{"formula": "LaAlO3", "sg": "Imma", "case": "-1% uniaxial strain along [001]", "lab value": "unstrained LaAlO3 (amorphous): band gap 5.6 eV", "xc": "PBEsol", "theoretical electronic band gap [eV]": 3.77}
{"formula": "orthorhombic disilicon dinitride oxide", "sg": "Cmc2₁, No. 36", "case": "ε_[100] = -1%, uniaxial", "xc": "PBE", "theoretical electronic band gap [eV]": 4.99}